PET-OMat-S (machine-learned potential) run on tetragonal MgSeSn4Te4 [I4mm] finished: volume = 30.8 Å³ per atom
DFT-r2SCAN run on tetragonal AlGa3P4 [P-4m2], ε_biax = +1.5% in the (001) plane finished: volume = 20.6 Å³ per atom
r2SCAN+rVV10 run on trigonal PbS3TeZn3 [P3m1] finished: volume = 24.7 Å³ per atom
DFT-PBEsol run on orthorhombic Ge2SiSn [Pmm2], under 1.5 GPa finished: volume = 24.3 Å³ per atom
r2SCAN+D3(BJ) run on Pt4Zn [I4/m] finished: volume = 14.7 Å³ per atom
optB86b-vdW run on V4ZnAlC2 [P-6m2] finished: volume = 11.9 Å³ per atom
MACE-MPA-0 (machine-learned potential) run on tetragonal MnP2RuY [I-4m2] finished: volume = 15.1 Å³ per atom
DFT (LDA) run on hexagonal AsSn [P6_3/mmc] finished: volume = 23.2 Å³ per atom
PET-OMat-S (machine-learned potential) run on monoclinic BeHgMg2Te6Zn2 [C2] finished: volume = 30.9 Å³ per atom
DFT-PBEsol run on monoclinic GeSSc4Se2 [P2/m] finished: volume = 19.2 Å³ per atom
DFT-r2SCAN run on hexagonal H6K2Ti [P-62m] finished: volume = 11.4 Å³ per atom
DFT-PBEsol run on tetragonal AlCaGaS4 [P4/nbm] finished: volume = 21.3 Å³ per atom